Calculated properties

When Hf₀.₅Zr₀.₅O₂ (polar orthorhombic Pca2₁) doped with Sr on 3.12% of the cation sublattice and charge-balanced by vacancies on 1.56% of O sites ((001) layer strained biaxially by -1%, random alloy modelled by a single Zr₁₆Hf₁₅SrO₆₃ SQS, no domain walls, long axis as 1 and polarization direction as 3, fluorite taken as the nonpolar reference) is calculated with r2SCAN (remark: not checked against measurements), the elastic constant C44 is 90 GPa, the elastic constant C55 is 87 GPa and the elastic constant C66 is 124 GPa.